Computed values

Crystal, Space group, Functional, Remark, Result, expt.
titanium dioxide-II, -, DFT-LDA, without LO-TO splitting, highest zone-center phonon frequency 823 cm-1, "TiO2 (rutile, P42/mnm): highest zone-centre phonon 826 cm⁻¹ (single crystal, B2g mode)"
Ga₆N₅P, #187, PBE+D3(BJ), doubtful: the gap is so narrow that the bands may be inverted, mean electron effective mass 0.14 m_e, -